At the B3LYP-D4/C-PCM with no outer waters level, [Bi(NH₃)(H₂O)₇]³⁺ in aqueous solution (singlet complex with a dodecahedral structure) shows a bond length from Bi to ammonia of 2.430 Å, a shortest bond length from Bi to water of 2.506 Å and a longest bond length from Bi to water of 2.669 Å.